Formula & Symmetry & Functional & N(E$_F$) [per eV per atom] \\
\hline
Ga$_4$Rh$_4$Sr$_3$ & I-43m & r²SCAN & 0.45 \\